DFT results

Sc3CdN [Pm-3m] | r2SCAN meta-GGA | D_calc 4.91 g/cm³ | decomposition energy ΔE_d (compound minus competing phases) -99 meV atom⁻¹ | cohesive energy per atom 4.71 eV atom⁻¹ | DOS at the Fermi level 0.16 per eV per atom